| Compound | System | Method | Remark | Adsorption energy penalty vs. the clean surface (positive = weaker binding) [eV] |
|---|---|---|---|---|
| NH2NH adsorbed on Mo(110) precovered with 1.7 C6H6 per nm² | 1.75 nm² cell | r2SCAN+rVV10//rev-vdW-DF2 | the same calculation in rev-vdW-DF2 missed its lab check on clean surfaces; the clean surface's cell may differ in width | 0.34 |
| HCHO adsorbed on Ru(0001) precovered with 1.3 cod per nm² | 1.59 nm² cell, cod: 1,5-cyclooctadiene | rev-vdW-DF2 | this method missed its lab check on clean surfaces; the clean surface's cell may differ in width | -0.04 |